Simulation summary

NiCu5 [C2/m], (100) surface, 3.8 Å film | MEAM (force field) | surface energy: 1.40 J/m2